At the r2SCAN with a full core hole level, an O atom (neighbours Zn at 1.86 Å (which has 4 O), Zn at 1.99 Å (4 O), Zn at 2.01 Å (4 O), Zn at 2.18 Å (5 O)) in a-In–Ga–Zn–O with cation ratio In:Ga:Zn = 1:1:2 (pristine structure from quench run 6, 1 eV line broadening, absolute energy scale set by the measured peak of ZnO) (remark: such values missed their lab check; a learned potential made the glass) shows an E_onset (O K-edge, σ = 0.25 Mb) of 531.92 eV, a centroid energy of the O K-edge absorption spectrum between 528 and 548 eV of 538.76 eV, a 1st peak energy in O K-XANES (of 3 peaks) of 534.1 eV, an E_peak (O K-edge XAS, 2nd of 3 peaks) of 540.3 eV and an O K-edge XANES peak position (peak 3 of 3) of 545.5 eV.
According to HSE06, a Sn atom occupying a S lattice site (Sn_S) in cubic Zn4SeS3 (#215) (ordered alloy) (remark: a charge may not be stable; the host's gap may be too narrow) has an E(−1/−2) - E_VBM of 2.81 eV and an E_CBM - E(−1/−2) of 0.22 eV.
According to DD-PBE0 on HSE06 geometries, Sn on Si's site next to interstitial Ni in diamond cubic Si (Fd-3m) (charge +1, spin 1/2, about Cs symmetry, nucleus: Si with 4 Si at 2.36 Å, 5.9 Å from the atom with the most spin, mean of 2 alike) (remark: sensitive to the k-mesh; the isotropic part lacks core polarization) has an isotropic hyperfine constant a(²⁹Si) of -3.76 MHz and a ²⁹Si anisotropic HFCC A_aniso (A∥ = A_iso + 2A_aniso) of -2.50 MHz.
At the LAK on r2SCAN geometries level, a Ga atom (bonded to 4 O; 3.58 Å from the defect) (the lower in coupling of 2 such) at an O vacancy (charge +2; the missing O was bonded to 2 Ga and 2 Zn; nearest metals Ga at 2.0 Å, Zn at 2.4 Å, Ga at 2.8 Å, Zn at 2.9 Å and Zn at 3.3 Å) in a-In–Ga–Zn–O with cation ratio In:Ga:Zn = 1:4:1 (remark: such values missed their lab check; a learned potential made the glass) shows a ⁷¹Ga NMR quadrupolar coupling parameter C_Q of 17.0 MHz.